Ir1 Mn3 in P6₃/mmc, no. 194, Mo substituting for Mn (Mo_Mn), 8.33% Mo substitution | DFT (PBE) (remark: doubtful) | unit-cell edge length a 5.213 Å | cell length c 4.111 Å | average bond length at the dopant site (12 nearest neighbors) 2.602 Å | relative change in mean atomic volume 3.518 %
GeSi3 in P21/m, (010) surface, 5.8 Å film, hydrogen-capped | DFT (PBE) | nucleus-to-nucleus film thickness excluding hydrogen atoms 3.960 Å | minimum interatomic distance excluding H atoms 2.353 Å
Ga2TeSe in Cm, Sb substituting for Te (site 2 of 3), 1 in 9 | HSEsol | total magnetic moment per cell 1 μ_B | max. atomic spin moment ms 0.182 μ_B
C8 Fe6 Os1 Ru1 in R3, no. 146 | vdW-DF-cx (remark: doubtful: the gap is so narrow that the bands may be inverted) | directionally averaged hole effective mass (harmonic mean) 1.621 m_0
β-tritin tetranitride, (0001) surface plane, t_film = 6.9 Å | DFT (PBE) (remark: doubtful: it includes the strain energy of another functional's geometry) | specific surface energy 1.25 J/m2
Ti4PdPt3SnSi3 in R3m | AM05 (remark: doubtful: it includes the strain energy of another functional's geometry) | enthalpy of mixing ΔH_mix from the P-43m end members Ti₄PdPt₃Sn₄ and Ti₄PdPt₃Si₄ 21.18 meV/atom
Hf1 Mo1 N2 in P-6m2, no. 187, (11-20) surface plane, t_film = 7.3 Å | r2SCAN meta-GGA | DOS near EF (about ±0.2 eV) 0.327 states/eV per atom
polar orthorhombic zirconium(IV) oxide, neutral H interstitial (Hᵢ), 24-atom cell, O-rich growth conditions | DFT (PBE) (remark: doubtful: it includes the strain energy of another functional's geometry) | defect formation enthalpy ΔHf 2.37 eV